ThCr2Si2-type BaRh2As2 in I4/mmm / r²SCAN / bulk modulus B: 83 GPa
TiNiSi-type MnNiSi / r²SCAN / bulk modulus B: 156 GPa